[r²SCAN] AuRu4Ti5 in No. 123: elastic constant (C11) = 382 GPa, elastic constant (C12) = 110 GPa, elastic constant (C13) = 149 GPa, elastic constant (C33) = 287 GPa, elastic constant (C44) = 84.6 GPa, elastic constant (C66) = 76.0 GPa
[r²SCAN] Al5Ru6Si in No. 65: interband ε2 (3 eV) = 12, interband ε2 (5 eV) = 6.4